crystal & space group & functional & remark & result \\
\hline
CaF2 (111) [Fm-3m] grown on KLaO2 (0001) [R-3m] & - & r²SCAN+rVV10 & - & work of interfacial separation 0.205 J/m2; shortest film–substrate distance 2.94 Å; interfacial dipole shift 0.393 eV \\
τ-Co23B6 & - & r2SCAN & - & misfit strain ε on the GaAs(001) substrate (optimal simple match with symmetry preserved) 9.3 % \\
Ti2GaN (0001) [P63/mmc] grown on CaS (100) [Fm-3m] & - & r²SCAN+rVV10 & - & shortest film–substrate distance 2.50 Å; interfacial dipole shift 2.79 eV \\
Au (111) [Fm-3m] grown on CaSb2O6 (11-20) [P-31m] & - & r²SCAN+rVV10 & - & shortest film–substrate distance 2.15 Å; interfacial dipole shift -1.12 eV \\
HfS2 monolayer on a VS2 electrode & - & r²SCAN+rVV10 with HSE06 band edges & this method failed a lab check: a barrier's change between two contacts, against spectra & n-SBH 0.734 eV; p-SBH 1.32 eV \\
Fm-3m PbF2(111) on Fm-3m PbS(111) & - & r²SCAN+rVV10 & - & work of interfacial separation 0.339 J/m2; shortest film–substrate distance 3.04 Å; interfacial dipole shift -0.0476 eV \\
Pm-3m ScF3(110) on I-42d CuGaS2(101) & - & r²SCAN+rVV10 with HSE06 band edges & - & valence band offset (film relative to the substrate) -5.40 eV; conduction band offset (film relative to the substrate) 1.21 eV \\
Al2O3 (01-12) [R-3c] grown on SrWO4 (101) [I41/a] & - & r²SCAN+rVV10 & - & work of interfacial separation 1.05 J/m2; shortest film–substrate distance 1.90 Å; interfacial dipole shift 2.67 eV \\
Fm-3m MgO(100) on Fdd2 Ba3P4(010), fit 2 & - & r²SCAN+rVV10 with HSE06 band edges & - & valence band offset (film relative to the substrate) -3.09 eV; conduction band offset (film relative to the substrate) 2.53 eV \\
P42/mnm TaO2(110) on Im-3m Li(110) & - & r²SCAN+rVV10 & - & work of interfacial separation 1.93 J/m2; shortest film–substrate distance 1.91 Å; junction contact potential 0.295 eV \\
Fm-3m Rh(111) on I4/mmm WSi2(001) & - & r²SCAN+rVV10 & - & work of interfacial separation 5.18 J/m2; shortest film–substrate distance 2.27 Å; junction contact potential 0.610 eV \\
MoSTe on PdSe2 & - & r²SCAN+rVV10 & - & interlayer adhesion energy 16.4 meV/Å^2; d_int 3.53 Å; dipole-induced potential step at the interface -0.152 eV \\
ThS2 (001) [Pnma] grown on AlTaO4 (010) [Pbcn] & - & r²SCAN+rVV10 & - & work of interfacial separation 0.899 J/m2; shortest film–substrate distance 2.33 Å; interfacial dipole shift 0.439 eV \\
Ba1 Cd2 P2 & P-3m1 & r²SCAN+rVV10 & - & net magnetic moment μ 0.0 Bohr magnetons per atom \\
amorphous Al2O3 with an AuTi overlayer & - & r2SCAN & a learned potential made the glass & electrode work function (WF) after interface cleavage 3.90 eV; work of adhesion Wad for rigid separation 1.94 J/m2 \\
NaCl (100) [Fm-3m] grown on CeO2 (110) [Fm-3m], fit 2 & - & r²SCAN+rVV10 & - & work of interfacial separation 0.400 J/m2; shortest film–substrate distance 2.47 Å; interfacial dipole shift 0.431 eV \\
MgTiO3 (01-12) [R-3] on a GaP (110) [F-43m] substrate & - & r²SCAN+rVV10 with HSE06 band edges & - & valence band offset (film relative to the substrate) -2.90 eV; conduction band offset (film relative to the substrate) 0.151 eV \\
PbClF (001) [P4/nmm] on an YPO4 (110) [I41/amd] substrate & - & r²SCAN+rVV10 with HSE06 band edges & - & valence band offset (film relative to the substrate) 0.755 eV; conduction band offset (film relative to the substrate) -2.83 eV \\
CaMg2N2 (10-11) [P-3m1] on a Na3AgO2 (011) [Ibam] substrate & - & r²SCAN+rVV10 with HSE06 band edges & - & valence band offset (film relative to the substrate) 1.11 eV; conduction band offset (film relative to the substrate) 2.12 eV \\
VIr3 (110) [Pm-3m] grown on NbSi2 (10-10) [P6222] & - & r²SCAN+rVV10 & - & work of interfacial separation 6.64 J/m2; shortest film–substrate distance 2.43 Å; junction contact potential 0.0565 eV \\
Sr3GeO (010) [Pnma] grown on Nb2O5 (111) [C2/c] & - & r²SCAN+rVV10 & - & work of interfacial separation 1.91 J/m2; shortest film–substrate distance 1.83 Å; interfacial dipole shift -1.79 eV \\
Ta3Mn3N & I41md & r2SCAN & - & crystal density 12.50 g/cm³; signed distance to the hull of all other phases (positive above) -24 meV/atom; cohesive energy Ec 5.98 eV per atom; DOS at EF 0.41 per eV per atom \\
F-43m YPtSb(110) on I4mm Pb2ZrTiO6(100) [perovskite (110)] & - & r²SCAN+rVV10 with HSE06 band edges & - & valence band offset (film relative to the substrate) 2.90 eV \\
Ni3C (10-14) [R-3c] grown on AlGaAs2 (112) [P-4m2] [zincblende (110)] & - & r²SCAN+rVV10 & this method failed a lab check: work of separation & work of interfacial separation 2.80 J/m2 \\